1. K$_2$GeAs$_2$ in Ibam, nickel-for-germanium substitution: HSE06 transition level above valence band (0/-1) 0.89 eV, transition level below conduction band (0/-1) 0.68 eV, transition level above valence band (-1/-2) 1.23 eV, transition level below conduction band (-1/-2) 0.34 eV
2. tin(II) monofluorophosphate in P2$_1$/c, antimony-for-tin substitution: r²SCAN+rVV10 with HSE06 band edges (remark: further charges may be stable) emission width at 300 K (hole capture at charge 0) 0.85 eV